We ran r2SCAN on HSE06 geometries on Cl on O's site next to Y on Zr's site in monoclinic ZrO2 (space group P21/c) (charge -1, spin 1/2, on the O site with 3 Zr at a mean 2.09 Å, about C1 symmetry, nucleus: Zr with 7 O at 2.06 to 2.29 Å, 5.56 Å from the atom with the most spin) (remark: not checked against measurements) and found that its quadrupolar coupling constant of ⁹¹Zr is -25.4 MHz. When N on O's site next to Si on Hf's site in HfZrO4 (space group Pc) (polar orthorhombic phase, Hf and Zr in alternate (001) planes, charge 0, spin 1/2, on the O site with 2 Hf and 1 Zr at a mean 2.11 Å, about C1 symmetry, nucleus: Zr with 6 O at 2.11 to 2.31 Å and 1 N at 2.32 Å, 2.32 Å from the atom with the most spin) is calculated with HSE (remark: this charge is never the stable one), the quadrupolar coupling constant of ⁹¹Zr is -31.8 MHz, the EFG asymmetry parameter η is 0.72, the Voronoi spin population of the atom is -0.008 electrons, the local s-channel spin population (PAW-sphere projection) is -0.003 electrons, the p-projected spin magnetization within the atom's PAW sphere is -0.001 electrons and the d-orbital spin population in the atom's PAW sphere is -0.007 electrons. When Al on Si's site next to Al on Si's site in ZrSiO4 (space group I41/amd) (charge -1, spin 1/2, about Cs symmetry, nucleus: Zr with 8 O at 2.08 to 2.32 Å, 2.22 Å from the atom with the most spin) is calculated with r2SCAN on HSE06 geometries (remark: this charge is never the stable one), the quadrupolar coupling constant of ⁹¹Zr is 10.4 MHz and the Voronoi spin population of the atom is -0.013 electrons. When the sulfur–zirconium complex (S_O–Zr_Si) in quartz (silica) (space group P3₂21) (charge -1, spin 1/2, about C1 symmetry, nucleus: Zr with 3 O at 1.97 to 2.00 Å and 1 S at 2.47 Å, part of the defect and with the most spin) is calculated with DD-PBE0 on HSE06 geometries (remark: not checked against measurements), the quadrupolar coupling constant of ⁹¹Zr is -51.1 MHz.